InGaZnO₄ (amorphous, low density, 5.24 g/cm³), O atom (bonded to 2 Ga and 1 Zn; 2.82 Å from the defect) at an O vacancy holding one H (charge +1; as H on metal; the missing O was bonded to 2 Ga and 1 Zn; nearest metals Ga at 1.9 Å, Zn at 2.7 Å, Ga at 3.1 Å, Zn at 3.2 Å and Ga at 3.3 Å) by LAK on r2SCAN geometries (remark: such values missed their lab check; a learned potential made the glass) → quadrupole coupling C_Q of ¹⁷O -4.42 MHz